| Compound | System | Method | Remark | Conduction band minimum below the vacuum level [eV] |
|---|---|---|---|---|
| BiSbI₆ | two-dimensional crystal, uniaxial ε = -2% along the shortest lattice translation | LDA | - | 3.86 |
| GeSe | two-dimensional crystal | PBE | - | 3.57 |
| Bi₂Te₃ | two-dimensional crystal | revPBE+D3 | - | 4.25 |
| TlI | two-dimensional crystal | PBE | - | 2.61 |
| HfTi2Se6 | sheet, +2.4% uniaxial strain in its plane, at right angles to a shortest lattice vector, other dimensions held | HSEsol | doubtful: the step to a band edge, which was taken from another method's bands, may not hold here | 5.16 |
| CrOCl | two-dimensional crystal, biaxially strained in plane by +0.8% | PBEsol | - | 5.01 |
| ZrPtS₂Se₂ | two-dimensional crystal, +3% in-plane uniaxial strain perpendicular to the shortest lattice vector | revPBE | doubtful | 4.72 |
| ordered W₀.₅Mo₀.₅Se₂ | two-dimensional crystal, biaxially strained in plane by +1% | PBE | - | 3.89 |
| LaOBiS2 | sheet, +1% biaxial strain in its plane | HSE06@PBE | - | 4.28 |
| GaSe | two-dimensional crystal, uniaxially strained by +1% along a shortest lattice vector, transverse dimensions unchanged | PBE | - | 4.09 |
| BiSbSTe₂ | two-dimensional crystal | PW91 | doubtful | 4.19 |
| BiSbSe₃ | two-dimensional crystal | r2SCAN | - | 4.92 |
| Mn₂AsPS₆ | two-dimensional crystal, biaxially strained in plane by +3% | LDA | - | 5.46 |
| MoSe₂ | two-dimensional crystal | HSE03 | - | 3.71 |
| BN | two-dimensional crystal, biaxially strained in plane by -0.75% | HSE06@PBE | - | 0.98 |
| As2O3 | sheet | HSE06 | - | 1.29 |
| GeBi₂Te₄ | two-dimensional crystal, biaxially strained in plane by +1% | PBE | - | 4.29 |
| SnPtS₂Se₂ | two-dimensional crystal | r2SCAN | doubtful | 4.62 |
| Mo2Se3Te | sheet | r2SCAN | doubtful | 3.77 |
| ordered HfSe₁.₅S₁.₅ | two-dimensional crystal | PBE | doubtful | 5.29 |
| InS | sheet, -1.5% biaxial strain in its plane | MS2 | - | 4.10 |
| SbTaC₂ | two-dimensional crystal | LDA+U | doubtful | 5.23 |
| GeBiSbTe₄ | two-dimensional crystal, uniaxially strained by +3% along a shortest lattice vector, transverse dimensions unchanged | PBEsol | doubtful | 4.50 |
| MoW₂S₆ | two-dimensional crystal | HSE06@PBE | - | 3.60 |